DFT results

r2SCAN+rVV10 predicts that Ba8InGaSb6O24 (I-4m2) has an average LO phonon energy of 55 meV and a zero-frequency permittivity ε(0) used in polaron modelling of 30.8.